First-principles data

crystal; case; method; remark; result
clean diamond C(100)(2×1), symmetric-dimer reconstruction; "C atom (in C5H7O2; bonded to 3 H and C; one of 2 alike) of reacted acetylacetone (enol) (split into C5H7O2 (on C) and H (on C)), at a coverage of 0.99/nm²"; HSE06 ΔSCF on r²SCAN+rVV10 geometries; "not checked against measurements; other products may be lower"; C 1s chemical shift relative to C bonded to 3 H and C in gas-phase Hacac, mean of 2 such atoms -0.98 eV
OH-terminated m-HfO2(-111) (terminal OH: 2.3 nm⁻², bridging OH: 2.3 nm⁻²); "C atom (in C10H14IrO4; bonded to O and 2 C; one of 4 alike) of the adsorbed product of the step O-H* + Ir(acac)3 → O-Ir(acac)2* + Hacac, at a coverage of 0.76/nm²"; r²SCAN ΔSCF on r²SCAN+rVV10 geometries; "not checked against measurements; the product may have lower forms; less sure, as electrons probably drifted into a level that the hole pulls down"; "core-level C 1s binding-energy shift (relative to C bonded to O and 2 C in gaseous Ir(acac)3) 0.11 eV; final-state (screening) part of the C 1s shift (relative to C bonded to O and 2 C in gaseous Ir(acac)3) -0.87 eV"
C-type (bixbyite) In2O3(111) without adsorbates; "C atom (bonded to H, N and C; one of 2 alike) of intact adsorbed pyridine, at a coverage of 0.56/nm²"; HSE06 ΔSCF on r²SCAN+rVV10 geometries; "not checked against measurements; less sure, as electrons probably drifted into a level that the hole pulls down"; core-level C 1s binding-energy shift relative to C bonded to H, N and C in gaseous pyridine 0.14 eV
amorphous SiO2 with 4.1 OH groups/nm²; "C atom (in a molecule with no bond to the surface; bonded to 3 H and C; one of 2 alike) of intact adsorbed Hf(MeCp)2Me(OMe), at a coverage of 0.69/nm²"; r²SCAN ΔSCF on r²SCAN+rVV10 geometries; "not checked against measurements; one small patch, and a learned potential made the glass; the surface is metastable, as it has a lower form"; core-level C 1s binding-energy shift (relative to C bonded to 3 H and C in gaseous Hf(MeCp)2Me(OMe)) -0.07 eV
Si0.5Ge0.5(100) passivated with OH on the Si end and H on the Ge end of every dimer, switching sides from one dimer to the next in the row; "C atom (in C6H18HfN3; bonded to 3 H and N; one of 6 alike) of the adsorbed product of the step O-H* + Hf(NMe2)4 → O-Hf(NMe2)3* + HNMe2, at a coverage of 0.82/nm²"; r²SCAN ΔSCF on r²SCAN+rVV10 geometries; "not checked against measurements; one random arrangement of the alloy; the product may have lower forms"; "C 1s core-level shift (CLS) vs. C bonded to 3 H and N in gas-phase TDMAH, averaged over 8 such atoms -0.58 eV; initial-state contribution to the C 1s core-level binding-energy shift relative to C bonded to 3 H and N in gaseous Hf(NMe2)4, averaged over 8 such atoms 0.27 eV; relaxation part of the C 1s core-level binding-energy shift relative to C with 3 H and N neighbors in isolated gas-phase tetrakis(dimethylamino)hafnium, averaged over 8 such atoms -0.85 eV"
clean wurtzite ZnO(10-10); "C atom (in C5HF6O2; bonded to 3 F and C; one of 2 alike) of reacted hexafluoroacetylacetone (enol) (split into C5HF6O2 (on Zn) and H (on O)), at a coverage of 0.75/nm²"; r²SCAN ΔSCF on r²SCAN+rVV10 geometries; "not checked against measurements; other products may be lower"; "C 1s chemical shift relative to C bonded to 3 F and C in gas-phase Hhfac, mean of 2 such atoms -1.51 eV; initial-state part of the C 1s shift (relative to C bonded to 3 F and C in gaseous Hhfac, a mean over 2 such atoms) -0.37 eV; final-state (screening) part of the C 1s shift (relative to C bonded to 3 F and C in gaseous Hhfac, a mean over 2 such atoms) -1.14 eV"
model 3 of SiO2 on polar 4H-SiC surfaces; "C atom (bonded to 1 H at 1.10 Å and 3 Si at 1.92 to 1.97 Å; bonded to the added H; 3.8 Å into the 4H-SiC from the interface at the Si face (0001) of 4H-SiC) at interstitial H (charge +1; 4.5 Å into the 4H-SiC from the interface at the Si face (0001) of 4H-SiC) in a stack"; r²SCAN ΔSCF on HSE06 geometries; "atoms' shifts narrowly missed their lab check; one small model of the interface"; C 1s binding energy shift with respect to the average in the interior of defect-free 4H-SiC 1.64 eV
p(2×2)-O/Pt(111) (0.25 ML, fcc hollow); "C atom (in C9H9O3Ru; bonded to 2 H, C and Ru; C-C 1.43 Å, C-Ru 2.18 Å) of the adsorbed product of the step Ru(dmbd)(CO)3 → C9H9O3Ru* + H* (Ru(dmbd)(CO)3 dissociates at a C-H bond of one of the diene's methyls; dmbd = 2,3-dimethylbutadiene), at a coverage of 0.94/nm²"; r²SCAN ΔSCF on r²SCAN+rVV10 geometries; "not checked against measurements; the program warned about the relaxation's electronic state; the product may have lower forms"; "core-level C 1s binding-energy shift (relative to C bonded to 2 H, C and Ru in gaseous Ru(dmbd)(CO)3, after adding the adsorbate-free surface's work function) -0.20 eV; initial-state part of the C 1s shift (relative to C bonded to 2 H, C and Ru in gaseous Ru(dmbd)(CO)3, after adding the adsorbate-free surface's work function) 1.81 eV; final-state (screening) part of the C 1s shift (relative to C bonded to 2 H, C and Ru in gaseous Ru(dmbd)(CO)3, after adding the adsorbate-free surface's work function) -2.01 eV"
O(2×2)/Ru(0001) surface with hcp-site O at 1/4 ML coverage; "C atom (in C13H17HfO; bonded to 3 C and Hf; one of 2 alike) of reacted Hf(MeCp)2Me(OMe) (split into C13H17HfO (on O) and CH3 (on Ru)), at a coverage of 0.57/nm²"; r²SCAN ΔSCF on r²SCAN+rVV10 geometries; "not checked against measurements; other products may be lower"; "core-level C 1s binding-energy shift (relative to C bonded to 3 C and Hf in gaseous Hf(MeCp)2Me(OMe), after adding the adsorbate-free surface's work function) -0.05 eV; initial-state part of the C 1s shift (relative to C bonded to 3 C and Hf in gaseous Hf(MeCp)2Me(OMe), after adding the adsorbate-free surface's work function) 1.49 eV; final-state (screening) part of the C 1s shift (relative to C bonded to 3 C and Hf in gaseous Hf(MeCp)2Me(OMe), after adding the adsorbate-free surface's work function) -1.54 eV"
clean Cu(100) surface; "C atom (bonded to O and 2 C, and to Cu of the surface; one of 2 alike) of intact adsorbed acetylacetone (enol), at a coverage of 0.99/nm²"; r²SCAN ΔSCF on r²SCAN+rVV10 geometries; not checked against measurements; "core-level C 1s binding-energy shift (relative to C bonded to O and 2 C in gaseous Hacac, C-O 1.25 Å, C-C 1.43 to 1.50 Å, after adding the adsorbate-free surface's work function) -3.28 eV; initial-state part of the C 1s shift (relative to C bonded to O and 2 C in gaseous Hacac, C-O 1.25 Å, C-C 1.43 to 1.50 Å, after adding the adsorbate-free surface's work function) 0.50 eV; final-state (screening) part of the C 1s shift (relative to C bonded to O and 2 C in gaseous Hacac, C-O 1.25 Å, C-C 1.43 to 1.50 Å, after adding the adsorbate-free surface's work function) -3.78 eV"
amorphous Al2O3 with 7.2 OH per nm²; "C atom (bonded to 3 H and N; one of 4 alike) of intact adsorbed Hf(NEtMe)4, coverage 0.45 per nm²"; HSE06 ΔSCF on r²SCAN+rVV10 geometries; "not checked against measurements; one small patch, and a learned potential made the glass; the surface is metastable, as it has a lower form; at best metastable, as a reacted form is lower"; C 1s core-level shift (CLS) vs. C bonded to 3 H and N in gas-phase TEMAH, averaged over 4 such atoms -0.20 eV
bare Si(100) slab with p(2×2) dimer buckling; "C atom (in C8H21N2Si; bonded to 3 C and N; C-C 1.52 to 1.53 Å, C-N 1.53 Å) of reacted SiH2(NHtBu)2 (split into C8H21N2Si (on Si) and H (on Si)), at a coverage of 0.42/nm²"; HSE06 ΔSCF on r²SCAN+rVV10 geometries; "not checked against measurements; other products may be lower"; core-level C 1s binding-energy shift (relative to C bonded to N and 3 C in gaseous SiH2(NHtBu)2) 0.19 eV
gaseous hydridodimethylaluminium (AlHMe2); "C atom (bonded to 3 H and Al; one of 2 alike), isolated molecule"; CCSD(T) with a fixed core hole on r²SCAN+rVV10 geometries; its lab check passed, but lacked some of these elements; ΔBE(C 1s) vs. gas-phase CH4 (reference C bonded to 4 H) -1.23 eV
bare β-Si3N4 (0001) surface; "C atom (in CF2; bonded to 2 F, and to N of the surface) of reacted CF4 (split into CF2 (on N) and 2 × F (on Si)), at a coverage of 0.67/nm²"; r²SCAN ΔSCF on r²SCAN+rVV10 geometries; "not checked against measurements; the surface is metastable, as it has a lower form; other products may be lower; less sure, as electrons probably drifted into a level that the hole pulls down"; "ΔBE(C 1s) vs. gas-phase CF4 (reference C bonded to 4 F) -5.36 eV; C 1s BE shift due to final-state effects, referenced to C with 4 bonded F neighbors in CF4 vapor -2.48 eV"
4H-SiC; nearest-neighbor Sc(Si)–As(Si) pair, 4H polytype, charge 0, on the Si site with 4 C at 1.89 to 1.90 Å and the Si site with 4 C at 1.88 to 1.89 Å, atom: C with 2 Si at 1.85 Å, 1 As at 1.88 Å and 1 Sc at 2.17 Å, 1.9 Å from the defect; HSE06 ΔSCF on r²SCAN geometries; such values missed their lab check; "C 1s binding energy shift with respect to the corresponding site in the pristine bulk -0.15 eV; C 1s XPS chemical shift vs. the mean of all carbon sites in the defect-free crystal -0.12 eV"
structurally distorted (100)-oriented cubic TaN with a bare surface; C atom (bonded to 3 H and S) of intact adsorbed MeSH, at a coverage of 0.65/nm²; r²SCAN ΔSCF on r²SCAN+rVV10 geometries; "not checked against measurements; the thin slab distorts; the surface is metastable, as it has a lower form; the slab is probably too thin, so it may be 0.4 eV off"; "core-level C 1s binding-energy shift (relative to C bonded to 3 H and S in gaseous MeSH, after adding the adsorbate-free surface's work function) -2.11 eV; initial-state part of the C 1s shift (relative to C bonded to 3 H and S in gaseous MeSH, after adding the adsorbate-free surface's work function) 0.87 eV; final-state (screening) part of the C 1s shift (relative to C bonded to 3 H and S in gaseous MeSH, after adding the adsorbate-free surface's work function) -2.98 eV"